Within DFT (r2SCAN), Rb interstitial in a-Si3N4 (q = +1, ensemble mean over amorphous models, lowest-energy site in each) (remark: a learned potential made the glass; the guest binds to a flaw of the glass in some cells) is found to have a Bader charge of Rb of 0.79 e and a net spin moment of 0 μB.